First-principles data

- Li4YSc3Te8 (C2/m): DFT (LDA) (remark: doubtful: it includes the strain energy of another functional's geometry) formation energy -1.21 eV per atom
- Cs2LuInI6 (I4/mmm): DFT-r2SCAN volume 49.5 Å³ per atom
- ordered Hf0.75Zr0.25S2 (C2/m): PET-OMat-S+D3(BJ) (machine-learned potential) volume 22.1 Å³ per atom
- CdHg4Se2Te3 (C2/m), under 6 GPa pressure: DFT-PBEsol calculated band gap 0.00 eV